First-principles data

compound & space group & case & method & result \\
\hline
Ac2ZnSn & Fm-3m & +1% biaxial strain in the (001) plane & r2SCAN & density 8.111 g/cc; average nearest-neighbor distance 3.488 Å; distance from tin to the closest atom in its first coordination shell 3.488 Å; longest Sn bond length in the first coordination shell 3.488 Å; strain perpendicular to the (001) plane -1.193 % \\
monoclinic Pb4SSeTe2 & No. 12 & - & PBEsol & density 8.253 g/cc; average nearest-neighbor distance 3.049 Å; lattice parameter along the a axis 14.57 Å; lattice constant b 4.400 Å; c-axis lattice parameter 7.619 Å; angle β between the conventional lattice vectors a and c 100.0 ° \\